Computed values

We ran r2SCAN meta-GGA on KAuGe (P213) and found that its enthalpy of formation is -0.29 eV atom⁻¹.
We ran r2SCAN+rVV10 on NiZrS2 (P3m1) and found that its enthalpy of formation is -1.40 eV atom⁻¹.
When Fe4Te5 (P2/c) is calculated with r2SCAN meta-GGA, the enthalpy of formation is -0.13 eV atom⁻¹.
We ran r2SCAN meta-GGA on Tb2ScNi6Al9 (P6/mmm) and found that its enthalpy of formation is -0.69 eV atom⁻¹.
When AgTe2 (P-3m1) is calculated with optB86b-vdW, the enthalpy of formation is 0.01 eV atom⁻¹.
We ran HSE06+D3 on Al2BiP (I-42d) and found that its enthalpy of formation is -0.26 eV atom⁻¹.
When SrGa2N2 (R-3m) is calculated with r2SCAN meta-GGA, the enthalpy of formation is -0.58 eV atom⁻¹.
We ran HSE06 hybrid DFT on In2AsP (P-4m2) and found that its enthalpy of formation is -0.34 eV atom⁻¹.